[r2SCAN+rVV10] hydroxylated monoclinic HfO2(-111) slab carrying 2.3 terminal OH groups, 2.3 bridging OH groups and 2.3 H2O molecules per square nanometer of surface, Mg atom (in C5H5Mg; bonded to 5 C, and to 3 O of the surface) of the adsorbed product of the step O-H* + MgCp2 → O-Mg(C5H5)* + CpH, coverage 0.76 per nm² (remark: the product may have lower forms): smallest bond length d(Mg–C) = 2.40 Å, longest Mg–C bond length = 2.48 Å, distance from Mg to the nearest surface O atom = 1.94 Å, d_max(Mg–O) to the surface = 2.17 Å, height z (z = 0 at the top heavy atom of the adsorbate-free surface) = 0.4 Å